Computed values

Crystal	Space group	System	Theory	Remark	Result
F-43m 3C-SiC with Mn impurities filling 3.12% of the Si sites (N_Mn = 1.5×10²¹ cm⁻³)	-	periodic neutral impurities, r2SCAN lattice of the undoped host, spin-orbit coupling neglected	TASK on r2SCAN geometries	not checked against measurements	doping-induced valence band edge shift (aligned at the host cores) -0.155 eV; spectral weight retained by the valence band edge 80 %; Mn share of the VB edge 3.2 %; minority-spin VBM minus majority-spin VBM 0.082 eV
Mo₃Al	Pm-3n, no. 223	rhenium diffusing by the vacancy mechanism, occupying the Mo lattice site, associated with a missing Mo atom	r²SCAN	not checked against measurements	vacancy–solute binding energy, positive for attraction 0.16 eV